Simulation summary

tetragonal Ba7 Bi3 O2 in I4/mmm, tetragonal, neutral boron at an interstitial site, 24-atom cell
functional: r²SCAN
largest displacement of a host atom: 0.960 Å

tetragonal Ni15 Sb1 Sn4 in P4/mmm, tetragonal, bismuth-for-tin substitution (site 1 of 2), 12.5% Bi
functional: GGA-PBEsol
remark: doubtful: the average over energy may be far from the value at the Fermi level itself, and can even change the other way
average DOS within approximately ±0.4 eV of the Fermi level: 0.627 states/eV per atom

orthorhombic Ga1 Si3 Ti4 Zn4 Zr4 in I222, orthorhombic
functional: GGA-PBEsol
mean atomic volume: 16.1 Å³ per atom

cubic In2 O1 Sc6 in Fm-3m, cubic
functional: r²SCAN
unit-cell edge length a: 8.988 Å
theoretical density: 4.714 g/cm3
average nearest-neighbor distance: 2.435 Å
mean shortest distance from Sc to any other atom: 2.222 Å

monoclinic Pb3 S3 Sn2 Te2 in Cm, monoclinic, arsenic-for-sulfur substitution (next to 5 Pb and 1 Sn), 1 in 9
functional: HSE
theoretical maximum bandgap in the neighbourhood of the Fermi energy: 0.599 eV
theoretical energy gap between occupied and unoccupied states: 0.000 eV

tetragonal Hf1 N4 Ti2 V1 in P4mm, tetragonal, tin-for-titanium substitution (site 1 of 2), 1 in 8
functional: r²SCAN
remark: doubtful: the cells may be in different spin or electronic states, so their differences needn't come from the stated change
substitutional energy: 5.53 eV

τ4-FeAl3Si2 in Pbcn, orthorhombic, cobalt-for-iron substitution, 1 in 4
functional: MS-B86bl
average DOS within approximately ±0.4 eV of the Fermi level: 0.242 states/eV per atom

orthorhombic Mg1 Sc1 Zr2(110) slab in Pmm2, orthorhombic, 10.3 Å film
functional: r²SCAN
work function φ: 3.85 eV

monoclinic Mo4 S8 Se2 Ti1 in Cm, monoclinic
functional: rVV10
theoretical Eg: 0.00 eV

hexagonal Cd2 Th1(11-20) slab in P6/mmm, hexagonal, 10.0 Å film
functional: BEEF-vdW
remark: doubtful: it includes the strain energy of another functional's geometry
specific surface energy: 0.89 J/m²

inverse perovskite Sr3GeO in Pnma, orthorhombic, sulfur-for-oxygen substitution, 1 in 8
functional: r²SCAN
unit-cell edge length a: 7.297 Å
lattice parameter b: 10.23 Å
c-axis length: 7.190 Å
⟨d⟩ from the doped site to its 6 NNs: 2.811 Å
relative change in mean atomic volume: 4.033 %

rhombohedral Bi1 Co2 Mg1 O6 in R3, rhombohedral
functional: MS-PBEl
average DOS within approximately ±0.4 eV of the Fermi level: 0.245 states/eV per atom